DFT results

crystal, symmetry, system, functional, remark, result
Li2ZnOSe, P4/mmm, "neutral O vacancy, 40-atom cell", DFT (PBE), -, computed gap between filled and empty levels 0.000 eV
ordered InP₀.₂₅As₀.₇₅, "Cmm2, no. 35", -, r2SCAN+D3(BJ), -, computed gap between filled and empty levels 0.100 eV
ordered Sn₀.₂₅Ge₀.₇₅, "P-6m2, no. 187", -, DFT (PBEsol), -, computed gap between filled and empty levels 0.000 eV
ordered W₀.₂₅Mo₀.₇₅S₂, "P-6m2, no. 187", "Br incorporated on the S sublattice (BrS) (site 1 of 4), doped with 12.5% bromine", DFT (r2SCAN), -, computed gap between filled and empty levels 0.000 eV
ordered HgS₀.₅Se₀.₅, "P3m1, no. 156", "I incorporated on the Se sublattice (ISe), sublattice concentration 1/9", DFT (PBE), -, computed gap between filled and empty levels 0.000 eV
In₂GeSiO₇, "Cm, no. 8", "N incorporated on the O sublattice (NO) (site 3 of 5), sublattice concentration 1/21", HSE06@PBE, -, computed gap between filled and empty levels 2.438 eV; net spin moment of the cell 1 μB; largest spin moment on one atom 0.278 μB
ordered Ga₁.₅Al₀.₅AsBi, "P3m1, no. 156", "neutral antisite Ga on the Al sublattice (GaAl), 32-atom supercell", DFT (PBE), -, computed gap between filled and empty levels 0.000 eV
TaMo3S5Se3, P3m1, -, hybrid DFT (HSE06), -, computed gap between filled and empty levels 0.000 eV
NaBiS2, R-3m, "neutral S-on-Bi antisite, 28-atom cell", HSE06+D3(BJ), -, computed gap between filled and empty levels 1.000 eV; net spin moment of the cell 1 μB; largest spin moment on one atom 0.322 μB
ordered In₀.₅Ga₀.₅P, "Cm, no. 8", "neutral Ga vacancy (VGa) (site 1 of 3), 36-atom supercell", hybrid DFT (HSE06), "doubtful: the step to a band edge, which was taken from another method's bands, may not hold here", computed gap between filled and empty levels 0.079 eV
ordered Si₀.₅Ge₀.₂₅Sn₀.₂₅, "Pm, no. 6", "Pb incorporated on the Sn sublattice (PbSn) (next to 3 Ge and 1 Si), 25% lead, +1.5% biaxial epitaxial strain on (010), i.e. {11-20} referred to the hexagonal parent cell", hybrid DFT (HSE06), "doubtful: the step to a band edge, which was taken from another method's bands, may not hold here", computed gap between filled and empty levels 0.000 eV
B₂AsSb, "R3m, no. 160", "neutral B self-interstitial (Bᵢ), 28-atom supercell", PBE+D3(BJ), -, computed gap between filled and empty levels 0.000 eV